First-principles data

Task: estimate the r2SCAN+rVV10 result for a surface Mo atom (bonded to 2 O and 10 Mo, and to O of the adsorbate; 1.1 Å below the adsorbate-free surface's top heavy atom) beside reacted W(CO)6 (split into C5O5W (on Mo and O) and CO (on Mo)) on Mo(110), with half a layer of O in threefold hollows (2×1) (coverage 0.89 per nm²) (remark: other products may be lower).
Answer: shortest bond length Mo-O 2.05 Å, longest bond length Mo-O 2.06 Å, shortest bond length Mo-Mo 2.60 Å, longest bond length Mo-Mo 3.20 Å and bond length Mo-O (to the adsorbate) 2.56 Å